DFT results

Within hybrid DFT (HSE06), FePtPd₆Ni₈ (space group Cmmm) is found to have a magnetic moment of 0.9 μB/atom. BaHfS₃(101̄0) (space group R3̄c) (8.1 Å slab) was studied in vdW-DF-C09, where its ionization potential equals 5.8 eV. Within DFT (r2SCAN), a neutral La vacancy (VLa) in La₄PdNi (space group P4/mcc) (supercell of 24 atoms) is found to have a density of states within about 0.4 eV of the Fermi level of 1.076 states/eV per atom. Hf₂N₂O (space group C2/m) was studied in HSEsol, where its computed smallest direct gap equals 3.342 eV. CrPd₃Au(001) (space group C2/c) (6.8 Å slab) was studied in hybrid DFT (HSE06) (remark: not the ground state; doubtful: it includes the strain energy of another functional's geometry), where its surface energy equals 1.1 J/m2. Within DFT (PBEsol), ordered Ba₀.₅Ca₀.₅Au (space group Fm3̄m) is found to have a volume of 27 Å³/atom. MgZrRh(001) (space group Pnma) (4.1 Å slab) was studied in r²SCAN+rVV10, where its density of states within about 0.2 eV of the Fermi level equals 0.818 states/eV per atom. Within r²SCAN+D3(BJ)-ATM, a neutral O vacancy in MgLa2MoO6 (space group R-3) (30-atom cell) is found to have a net spin moment of the cell of 8 μB and a largest spin moment on one atom of 1.798 μB. Within r²SCAN+D3(BJ), Pd3Au8 (space group C2/m) (remark: doubtful: it includes the strain energy of another functional's geometry) is found to have a formation energy of -0.1 eV/atom. Ag₂SnTe₃(110) (space group Cmc2₁) (20.2 Å slab) was studied in hybrid DFT (HSE06), where its computed band gap equals 1.0 eV. As measured, bulk Ag2SnTe3 (phase not stated) has a band gap of 0.08 eV (electrical). Within DFT (r2SCAN), Zn₂VO₄(100) (space group C2/m) (10.2 Å slab) is found to have a computed band gap of 0.9 eV. A neutral Cu vacancy (VCu) in Sc₄IrNiCu₂ (space group R3̄m) (supercell of 32 atoms) was studied in DFT (PBEsol), where its density of states within about 0.4 eV of the Fermi level equals 0.702 states/eV per atom.